NbTiCP [P-6m2] | r2SCAN | mean Bader effective charge QB of Ti 1.64 e | mean Bader effective charge QB of Nb 1.55 e | mean Bader effective charge QB of C -1.90 e | mean Bader effective charge QB of P -1.30 e
strontium titanium germanide (SrTiGe3) [P63/mmc] | r2SCAN | mean Bader effective charge QB of Sr 1.37 e | mean Bader effective charge QB of Ti 1.23 e | mean Bader effective charge QB of Ge -0.87 e
TiCrRhZn intermetallic [F-43m] | r2SCAN | mean Bader effective charge QB of Ti 1.30 e | mean Bader effective charge QB of Cr 0.35 e | mean Bader effective charge QB of Rh -1.51 e | mean Bader effective charge QB of Zn -0.14 e
calcium palladium phosphide (Ca3Pd2P3) [Cmcm] | r2SCAN | mean Bader effective charge QB of Ca 1.43 e | mean Bader effective charge QB of Pd -0.65 e | mean Bader effective charge QB of P -0.99 e
C4H4O3N2 [P-1] | r2SCAN+rVV10 | mean Bader effective charge QB of C 1.13 e | mean Bader effective charge QB of H 0.47 e | mean Bader effective charge QB of O -1.24 e | mean Bader effective charge QB of N -1.35 e
Ba2SeS6 [P-1] | r2SCAN+rVV10 | mean Bader effective charge QB of Ba 1.50 e | mean Bader effective charge QB of Se -0.46 e | mean Bader effective charge QB of S -0.42 e
francium lutetium fluoride (FrLu3F10) [P3m1] | r2SCAN | mean Bader effective charge QB of Fr 0.96 e | mean Bader effective charge QB of Lu 2.38 e | mean Bader effective charge QB of F -0.81 e
Co5Pt4 intermetallic [I4/mmm] | r2SCAN | mean Bader effective charge QB of Co 0.43 e | mean Bader effective charge QB of Pt -0.53 e
La4Pd5Cu2 [P2/m] | r2SCAN | mean Bader effective charge QB of La 1.50 e | mean Bader effective charge QB of Pd -0.97 e | mean Bader effective charge QB of Cu -0.57 e
strontium copper vanadium oxide (SrCuV2O7) [Pnma] | r2SCAN+U | mean Bader effective charge QB of Sr 1.69 e | mean Bader effective charge QB of Cu 1.31 e | mean Bader effective charge QB of V 2.27 e | mean Bader effective charge QB of O -1.08 e
Mn3Si2Te6 [P-31c] | r2SCAN+rVV10 | mean Bader effective charge QB of Mn 1.01 e | mean Bader effective charge QB of Si 0.71 e | mean Bader effective charge QB of Te -0.74 e
lutetium iron oxide (LuFe2O4) [C2/m] | r2SCAN+U | mean Bader effective charge QB of Lu 2.22 e | mean Bader effective charge QB of Fe 1.66 e | mean Bader effective charge QB of O -1.39 e